First-principles data

When sulfur (P3221) (+3.6% shear strain between [1-100] and [11-20]) is calculated with r2SCAN+D3(BJ), the lowest optical phonon at the zone centre (negative if imaginary) is 22.19 cm⁻¹.

We ran PET-MAD-S 1.6 (machine-learned potential) on LuAl2GaN4 (lutetium aluminum gallium nitride) (Pmm2) and found that its lowest optical phonon at the zone centre (negative if imaginary) is 115.7 cm⁻¹.

We ran SevenNet-0 (machine-learned potential) on Ru4NiPt3P4 (ruthenium nickel platinum phosphide) (P-43m) and found that its lowest optical phonon at the zone centre (negative if imaginary) is 64.43 cm⁻¹.

When CdCo2O3 (P3m1) is calculated with HSE06 hybrid DFT (remark: not the ground state), the lowest optical phonon at the zone centre (negative if imaginary) is 53.23 cm⁻¹.

When the Nb-Ru-Rh-Ga compound NbRuRhGa (F-43m) is calculated with PET-OMat-S (machine-learned potential), the lowest optical phonon at the zone centre (negative if imaginary) is 131.2 cm⁻¹.

When titanium dioxide (I-4) (on the lattice of GeO2) is calculated with r2SCAN meta-GGA, the lowest optical phonon at the zone centre (negative if imaginary) is 43.48 cm⁻¹.

We ran rVV10 on TaNb3Se2 (tantalum niobium selenide) (P4mm) (+1.5% biaxial strain in the (001) plane) and found that its lowest optical phonon at the zone centre (negative if imaginary) is 51.87 cm⁻¹.

When Y2Cu2Te (yttrium copper telluride) (P-6m2) is calculated with DFT (PBEsol), the lowest optical phonon at the zone centre (negative if imaginary) is 78.22 cm⁻¹.

When GdSc3In2N6 (gadolinium scandium indium nitride) (P3m1) is calculated with PET-OMat-S (machine-learned potential), the lowest optical phonon at the zone centre (negative if imaginary) is 62.06 cm⁻¹.

When Hg2Mg3S5 (mercury magnesium sulfide) (R3m) is calculated with r2SCAN meta-GGA, the lowest optical phonon at the zone centre (negative if imaginary) is 21.05 cm⁻¹.

We ran PET-OMAD-S (machine-learned potential) on Hf3B4 (hafnium boride) (Immm) and found that its lowest optical phonon at the zone centre (negative if imaginary) is 132.7 cm⁻¹.

We ran r2SCAN meta-GGA on AsTaO4 (I41/a) and found that its lowest optical phonon at the zone centre (negative if imaginary) is -183.9 cm⁻¹, its mean electronic relative permittivity is 7.467, its long-wavelength refractive index (mean over directions) is 2.733 and its birefringence (extraordinary less ordinary index) is -0.316.